DFT results

Compound & Symmetry & Case & Method & Remark & Substitution energy [eV] \\
\hline
TiSnTe4 & I-4 & Al substituting for Sn, 1 in 5 & MS2 & doubtful: it includes the strain energy of another functional's geometry & -0.13 \\